Compound, Symmetry, Method, Remark, Result
intermetallic In2Sc2Zr, I4/mmm, SevenNet-l3i5 (machine-learned potential), doubtful: the cell is unstable against strain in DFT, arithmetic mean of the Voigt and Reuss shear moduli 8.26 GPa; modulus of elasticity (Hill average) 23.64 GPa; C11 82.28 GPa; C12 37.72 GPa; C13 45.21 GPa; C33 97.20 GPa
zinc molybdenum nitride ZnMoN2, P63/mmc, LDA, -, arithmetic mean of the Voigt and Reuss shear moduli 118.6 GPa; modulus of elasticity (Hill average) 313.9 GPa; C11 558.5 GPa; C12 218.2 GPa; C13 152.1 GPa
intermetallic Fe4Co5, I4/mmm, EAM (force field), -, arithmetic mean of the Voigt and Reuss shear moduli 42.93 GPa; modulus of elasticity (Hill average) 117.5 GPa; C11 257.7 GPa; C12 50.16 GPa; C13 137.8 GPa; C33 171.2 GPa
intermetallic YRhIn2, Cmcm, PBEsol, -, arithmetic mean of the Voigt and Reuss shear moduli 31.80 GPa; modulus of elasticity (Hill average) 86.20 GPa; VRH Poisson's ratio 0.355; longitudinal sound speed in the polycrystalline material 4.134 km/s; shear sound speed (polycrystalline) 1.958 km/s; θ_D from the mean sound velocity 237.4 K
AgInSeTe, Cc, PBEsol, -, arithmetic mean of the Voigt and Reuss shear moduli 14.19 GPa; modulus of elasticity (Hill average) 38.79 GPa; max. Γ phonon freq. (computed cell) 196.2 cm^-1; VRH Poisson's ratio 0.367; longitudinal sound speed in the polycrystalline material 3.373 km/s; shear sound speed (polycrystalline) 1.546 km/s
intermetallic IrCo2AlGa2, I4mm, SevenNet-l3i5 (machine-learned potential), -, "arithmetic mean of the Voigt and Reuss shear moduli 56.59 GPa; modulus of elasticity (Hill average) 155.7 GPa; max. Γ phonon freq. (computed cell) 332.4 cm^-1; E_mix (ref. IrCo2Al3 and IrCo2Ga3, both P4/mmm) -1.943 meV/atom; VRH Poisson's ratio 0.376; longitudinal sound speed in the polycrystalline material 5.219 km/s"
AuInSn2, P4/mmm, N12, -, arithmetic mean of the Voigt and Reuss shear moduli 13.39 GPa; modulus of elasticity (Hill average) 37.33 GPa; C11 75.60 GPa; C12 50.27 GPa; C13 53.09 GPa; C33 64.10 GPa
Cs2TeO4, I-42m, PBEsol, -, arithmetic mean of the Voigt and Reuss shear moduli 2.28 GPa; modulus of elasticity (Hill average) 6.51 GPa; C11 21.71 GPa; C12 15.22 GPa; C13 12.68 GPa
Rb5NaS2Te, P4/mmm, HISS, -, arithmetic mean of the Voigt and Reuss shear moduli 4.70 GPa; modulus of elasticity (Hill average) 12.61 GPa; C11 25.80 GPa; C12 3.15 GPa; C13 8.03 GPa; C33 30.11 GPa
Nb4B2SnAs, P-6m2, SevenNet-l3i5 (machine-learned potential), -, arithmetic mean of the Voigt and Reuss shear moduli 55.30 GPa; modulus of elasticity (Hill average) 146.7 GPa; C11 190.1 GPa; C12 92.70 GPa; C13 121.8 GPa; C33 232.8 GPa
intermetallic TaPd2, I4/mmm, MACE-MPA-0 (machine-learned potential), -, arithmetic mean of the Voigt and Reuss shear moduli 69.42 GPa; modulus of elasticity (Hill average) 188.2 GPa; C11 265.9 GPa; C12 240.1 GPa; C13 141.0 GPa; C33 372.2 GPa
copper cadmium indium sulfide CuCdInS3, Cm, PBEsol, -, arithmetic mean of the Voigt and Reuss shear moduli 22.65 GPa; modulus of elasticity (Hill average) 61.29 GPa; VRH Poisson's ratio 0.353; longitudinal sound speed in the polycrystalline material 4.536 km/s; shear sound speed (polycrystalline) 2.161 km/s; θ_D from the mean sound velocity 257.9 K